interstitial H near the interface of Si3N4 on GaN(1-100), 0.0 Å into the GaN from interface 2, bonded to 1 N at charge +1, bonded to 1 Si at charge -1 / HSE06 hybrid DFT (remark: one site in one model; one charge is only metastable; the defect moves or rebonds away from this site; the H stays a proton, with its electrons on the stack's own atoms; its depth differs with its charge; this method missed its lab check) / +1/0 CTL relative to the GaN VBM: 4.10 eV / (+1/0) charge transition level below the CBM of GaN: -0.89 eV / +1/0 trap level above the valence band edge of amorphous Si3N4: 3.08 eV / E_CBM(a-Si3N4) − ε(+1/0): 1.36 eV
H interstitial near the SiO2/GaN(1-100) interface, 0.1 Å inside a-SiO2 from interface 1, coordinated by 1 O (q = +1) or 1 Si (q = -1) / r2SCAN meta-GGA (remark: one site in one model; its depth differs with its charge; the same calculation in HSE06 missed its lab check) / +1/-1 CTL relative to the GaN VBM: 2.34 eV
Ga vacancy point defect near the junction of GaN(0001) and Al0.25Ga0.75N lattice-coherent with it in the plane, GaN (000-1) N-face against Al0.25Ga0.75N, interface 2, 1.6 Å into GaN, site bonded to 4 N / TASK (remark: one site in one model; a metastable level in HSE06; the defect moves or rebonds away from this site; the same calculation in HSE06 missed its lab check) / +3/+2 CTL relative to the GaN VBM: 0.74 eV
vacancy on the Ga site near the interface of Al2O3 and GaN (0001), 0.8 Å from the Al2O3/Ga-face GaN(0001) interface (interface 1), on the GaN side / HISS (remark: one site in one model; the defect moves or rebonds away from this site; includes a wider rearrangement of the stack; the same calculation in HSE06 missed its lab check) / +4/+3 CTL relative to the GaN VBM: 0.72 eV / +3/+2 CTL relative to the GaN VBM: 1.89 eV / +2/-1 CTL relative to the GaN VBM: 1.97 eV / +2/-2 CTL relative to the GaN VBM: 2.01 eV
vacancy on the Ga site near the interface of Al2SiO5 and GaN (0001), interface 1: Ga-polar GaN(0001) against Al2SiO5, site 6.1 Å into GaN with 4 N neighbours / HISS (remark: one site in one model; the same calculation in HSE06 missed its lab check) / 0/-1 CTL relative to the GaN VBM: 1.74 eV / -1/-2 CTL relative to the GaN VBM: 2.22 eV / -2/-3 CTL relative to the GaN VBM: 2.62 eV